Simulation summary

With r2SCAN-D4//ωB97X-D3(BJ), we obtain for the reactant complex of the gas-phase protolysis Cu(Me-amd) + N2H4 → Cu(NH2NH) + HMe-amd (singlet; HMe-amd: N,N'-dimethylacetamidine, Me-amd: N,N'-dimethylacetamidinate) (remark: not checked against measurements) an enthalpy at 298 K relative to the separated reactants of -153.1 kJ/mol. With PW6B95-D3(BJ)//ωB97X-D3(BJ), we obtain for the pre-reactive complex in the gas-phase insertion reaction of BBr3 with SiH2 to give BBr2SiH2Br (in the singlet electronic state) (remark: not checked against measurements) an enthalpy at 298 K relative to the separated reactants of -105.0 kJ/mol.